tetragonal NaAlSiSe4 (space group #82), same cell size and shape as AgAlSiSe4
functional: HSE06
calculated bandgap energy: 3.60 eV